Computed values

Within rev-vdW-DF2, an ordered monolayer of the carboxylic acid C11H5F17O2 (R-COOH → RCOO* + H*, R = 1H,1H,2H,2H-perfluorodecyl, H* on a surface anion) on bare Cu2O(111) (3.23 molecules per nm², 1 per cell) (remark: this kind of calculation missed its lab check; such changes were mostly too negative; a non-stoichiometric surface may be more stable; includes a rearrangement of the surface) is found to have a work function change upon coating (vacuum level shift, no band bending) of 0.53 eV.